DFT results

## GaAlB3N5 [R3m, No. 160], (0001) plane strained biaxially by +1.5%, remaining dimensions unchanged
GGA-PBEsol results
energy difference ΔE with respect to the unstrained lattice: 6.905 meV per atom
mean in-plane stress σ_∥ (positive = tensile): 9.121 GPa

## IrIn6 [P4/mmm, No. 123], (110) plane strained biaxially by +3%, remaining dimensions unchanged
GGA-PBEsol results
remark: doubtful: two programs disagree under PBEsol
energy difference ΔE with respect to the unstrained lattice: 15.08 meV per atom

## V3Ag4 [P6/mmm, No. 191]
GGA-PBEsol results
lowest zone-center optical phonon frequency (negative if imaginary): 90.89 cm⁻¹
phonon resistivity ρ_ph perpendicular to c at T = 300 K: 37.06 micro-ohm cm
ρ_ph(300 K) along c: 58.99 micro-ohm cm
dimensionless electron–phonon coupling λ_el-ph: 0.797
electron MFP at 300 K: 4.025 nm

## AgGa2PTe2 [I-4m2, No. 119]
SevenNet-0 (machine-learned potential) results
atomic volume: 27 A^3/atom

## Ga3AlPAs3 [Pmm2], +1.5% biaxial strain in the (001) plane
r²SCAN results
lowest zone-center optical phonon frequency (negative if imaginary): 79.01 cm⁻¹
mean clamped-ion dielectric constant: 10.28
directionally averaged long-wavelength refractive index: 3.206

## W2MoGeC4 [P3m1, No. 156], biaxially strained by -0.5% in the (11-20) plane
GGA-PBEsol results
atomic volume: 12 A^3/atom

## Ca2SiF8 [C2/m, No. 12]
HSE results
calculated lowest direct bandgap: 9.558 eV

## Au2CuIn2Sn [R3m]
GGA-PBEsol results
formation energy from the elements: -0.1 eV per atom

## AgNaSn2F6 [R3, No. 146]
r²SCAN results
remark: without LO-TO splitting
top zone-centre optical mode: 451 cm⁻¹

## Co2AlSi2 [P-3m1]
GGA-PBEsol results
electronic density of states near the Fermi level (within about 0.2 eV): 0.294 states/eV per atom

## VWRuC [P-6m2, No. 187]
GGA-PBEsol results
atomic volume: 12 A^3/atom

## HfZr2S6 [C2/m, No. 12]
GGA-PBEsol results
v_L (polycrystal): 4.454 km/s
transverse acoustic velocity v_T in polycrystalline form: 2.637 km/s
Debye temperature from elastic wave velocities: 310.4 K

## BeTe [F-43m], +1.5% biaxial strain in the (111) plane, other dimensions held
DD-PBE0 results
calculated lowest direct bandgap: 4.206 eV
observed: unstrained BeTe (zinc blende, F-43m): smallest direct gap = 4.1 eV (300 K, optical reflection)

## TiW2RuN2 [Imm2, No. 44]
LDA results
remark: doubtful: it includes the strain energy of another functional's geometry
formation energy from the elements: -0.7 eV per atom

## Al5NPAs3 [Cm, No. 8]
PBEsol+D3(BJ) results
calculated energy band gap: 0.6 eV

## bismuth arsenate [Pbcn, No. 60]
r²SCAN results
formation energy from the elements: -1.4 eV per atom
observed: BiAsO4 (phase not stated): formation enthalpy = -795.21 kJ/mol (298.15 K)

## CaZn [Pm-3m, No. 221]
r²SCAN results
electronic density of states near the Fermi level (within about 0.2 eV): 0.621 states/eV per atom
average v_F: 6.993 10⁵ m/s
direction-averaged Drude plasma frequency: 6.323 eV
orientation-averaged ρλ product: 10.12 10⁻¹⁶ Ω m²

## HfNb2Au9 [P-3m1, No. 164]
MACE-MPA-0 (machine-learned potential) results
remark: without LO-TO splitting
top zone-centre optical mode: 126 cm⁻¹

## YGaAs2 [P-4m2]
PET-MAD-S 1.6 (machine-learned potential) results
atomic volume: 28 A^3/atom

## B5N4P [I-4m2]
GGA-PBEsol results
atomic volume: 7 A^3/atom

## MnCoZn4 [P4/mmm, No. 123], uniaxially strained by -3% along [100]
PET-OMat-S (machine-learned potential) results
lowest zone-center optical phonon frequency (negative if imaginary): 69.75 cm⁻¹

## Y2PtAu [P4/mmm]
HSE results
lowest zone-center optical phonon frequency (negative if imaginary): 59.61 cm⁻¹

## delafossite copper indium oxide, under +3.6% shear between [0001] and [1-100]
r²SCAN results
lowest zone-center optical phonon frequency (negative if imaginary): 126.4 cm⁻¹

## TiMo7 [P4/mmm, No. 123]
GGA-PBEsol results
lowest zone-center optical phonon frequency (negative if imaginary): 155.3 cm⁻¹